{"formula": "(100) silicon substrate, originally bare with buckled dimers in a p(2×2) pattern, that has taken up 6.8 × 10¹⁴ H atoms cm⁻²", "case": "recoil ejection of H from the surface, kick along the outward normal to the H atom, which has 1 H-Si bond to the surface and is outermost, 1.18 nm² cell at 0 K, one trajectory after a recoil of 3.707 eV", "xc": "r²SCAN molecular dynamics", "height gained by the hydrogen atom after 2.13 fs [Å]": 0.53, "height gained by the hydrogen atom after 4.92 fs [Å]": 1.05, "height gained by the hydrogen atom after 9.08 fs [Å]": 1.56, "height gained by the hydrogen atom after 15 fs [Å]": 2.06}